Simulation summary

* AuAg9In2 in P4/mmm: r2SCAN+D3(BJ) N(E) within ~0.4 eV of EF 0.283 states/eV per atom
* VSnSe2S2, isolated sheet: PBEsol (remark: doubtful: the average over energy may be far from the value at the Fermi level itself, and can even change the other way) N(E) within ~0.4 eV of EF 0.449 states/eV per atom
* NiAs-type FeSe, bismuth incorporated on the selenium sublattice (Bi_Se), on 1 of 16 sublattice sites: LAK N(E) within ~0.4 eV of EF 0.882 states/eV per atom, spin polarisation near the Fermi level -51.61 %, net spin magnetization integrated over the cell 54.05 μB, largest atomic spin magnetic moment 3.303 μB
* EuSn3 in P4/mmm, neutral interstitial europium (Eu_i), 32-atom simulation cell: PBEsol N(E) within ~0.4 eV of EF 1.094 states/eV per atom, spin polarisation near the Fermi level 13.08 %, net spin magnetization integrated over the cell 7.06 μB, largest atomic spin magnetic moment 6.729 μB
* CaNiGeH in P4/nmm: r2SCAN N(E) within ~0.4 eV of EF 0.343 states/eV per atom
* Ba2TaSnO6 in P4/mmm, bismuth incorporated on the tantalum sublattice (Bi_Ta), on 1 of 4 sublattice sites: AM05 N(E) within ~0.4 eV of EF 0.054 states/eV per atom
* alpha-NiS: r2SCAN N(E) within ~0.4 eV of EF 0.676 states/eV per atom
* W3Ge2Si4 in Fmm2, neutral vacant tungsten site (Va_W) (next to 4 Ge and 6 Si), 27-atom simulation cell: PBE N(E) within ~0.4 eV of EF 0.198 states/eV per atom
* Fe2CuPdN in P4/mmm: PBE N(E) within ~0.4 eV of EF 0.762 states/eV per atom, spin polarisation near the Fermi level -68.86 %, largest atomic spin magnetic moment 2.608 μB
* TiNbSi2 in Immm, zirconium incorporated on the niobium sublattice (Zr_Nb), on 1 of 8 sublattice sites: PBE N(E) within ~0.4 eV of EF 0.542 states/eV per atom
* MgMo4Al in C2/m, neutral molybdenum antisite on the magnesium site (Mo_Mg), 36-atom simulation cell: PBEsol N(E) within ~0.4 eV of EF 0.760 states/eV per atom
* HfTiSi4 in C2/m, aluminum incorporated on the silicon sublattice (Al_Si) (next to 3 Hf, 4 Si and 1 Ti), 12.5% Al doping: r2SCAN N(E) within ~0.4 eV of EF 0.229 states/eV per atom